Simulation summary

A surface O atom (bonded to 3 Hf, and to Si of the adsorbate; 3.5 Å below the adsorbate-free surface's top heavy atom) beside intact adsorbed SiH3Cl on amorphous HfO2 surface with OH at an areal density of 6.7 nm⁻² (θ = 0.84 nm⁻²) was studied in r2SCAN ΔSCF on r2SCAN+rVV10 geometries (remark: its lab check passed, but had no case like this; one small patch, and a learned potential made the glass; at best metastable, as a reacted form is lower), where its E_B(O 1s) (adsorbate-free surface E_vac = 0, calibrated to one experimental line) equals 535.29 eV, its E_B(O 1s) − E_B(substrate O 1s) equals 0.94 eV, its initial-state contribution to the O 1s core-level shift relative to the substrate peak equals 0.79 eV and its O 1s final-state shift vs. the substrate line equals 0.15 eV.
Within r2SCAN ΔSCF on r2SCAN+rVV10 geometries, a surface O atom (bonded to 4 La; 0.7 Å below the adsorbate-free surface's top heavy atom) beside reacted SiHMe3 (split into C3H9Si (on O) and H (on La)) on bare hexagonal La2O3(0001) (coverage 0.83 per nm²) (remark: its lab check passed, but had no case like this; other products may be lower; a little less sure, as it converged slowly) is found to have an E_B(O 1s) (adsorbate-free surface E_vac = 0, calibrated to one experimental line) of 533.12 eV.
Within PBEsol ΔSCF on r2SCAN+rVV10 geometries, an O atom (bonded to H and C, and to Al of the surface; accepting an H bond from O, donating an H bond to O) of intact adsorbed EtOH on (1-102) face of alpha-phase Al2O3, hydroxylated to 4.1 terminally bound and 4.1 bridge-bonded OH per nm² (θ = 0.82 nm⁻²) is found to have an E_B(O 1s) (adsorbate-free surface E_vac = 0, calibrated to one experimental line) of 538.26 eV and an E_B(O 1s) − E_B(substrate O 1s) of 2.40 eV.
An O atom (in a molecule with no bond to the surface; bonded to C and Sb; accepting an H bond from O; one of 3 alike) of intact adsorbed Sb(OEt)3 on OH-terminated α-cristobalite SiO2(101) bearing 4.9 single Si–OH groups per square nanometer (θ = 0.61 nm⁻²) was studied in r2SCAN ΔSCF on r2SCAN+rVV10 geometries (remark: its lab check passed, but had no case like this; less sure, as electrons probably drifted into a level that the hole pulls down), where its E_B(O 1s) (adsorbate-free surface E_vac = 0, calibrated to one experimental line) equals 537.10 eV, its E_B(O 1s) − E_B(substrate O 1s) equals -0.87 eV and its O 1s final-state shift vs. the substrate line equals -0.75 eV.
An O atom (in a molecule with no bond to the surface; bonded to C; accepting an H bond from O) of intact adsorbed CF3COOH on (2×1)-reconstructed Si(100) surface with one Si–OH and one Si–H per dimer, all Si–OH on the same side of the row (θ = 0.85 nm⁻²) was studied in HSE06 ΔSCF on r2SCAN+rVV10 geometries (remark: the surface is metastable, as it has a lower form; at best metastable, as a reacted form is lower; less sure, as electrons probably drifted into a level that the hole pulls down), where its E_B(O 1s) (adsorbate-free surface E_vac = 0, calibrated to one experimental line) equals 537.42 eV.
Within HSE06 ΔSCF on r2SCAN+rVV10 geometries, an O atom (in C5H7O2; bonded to C, and to 2 Zr of the surface) of reacted acetylacetone (enol) (split into C5H7O2 (on Zr) and H (on O)) on bare monoclinic ZrO2(001) (coverage 0.93 per nm²) (remark: its lab check passed, but had no case like this; the surface is metastable, as it has a lower form; other products may be lower) is found to have an E_B(O 1s) (adsorbate-free surface E_vac = 0, calibrated to one experimental line) of 537.94 eV and an E_B(O 1s) − E_B(substrate O 1s) of 2.26 eV.
Within PBEsol ΔSCF on r2SCAN+rVV10 geometries, an O atom (bonded to Ru, and to Zn of the surface) of intact adsorbed RuO4 on fluorinated wurtzite ZnO(10-10) with 11.9 F per nm² (θ = 0.75 nm⁻²) (remark: its lab check passed, but had no case like this; the surface is metastable, as it has a lower form; less sure, as electrons probably drifted into a level that the hole pulls down) is found to have an E_B(O 1s) (adsorbate-free surface E_vac = 0, calibrated to one experimental line) of 538.13 eV and an E_B(O 1s) − E_B(substrate O 1s) of 0.94 eV.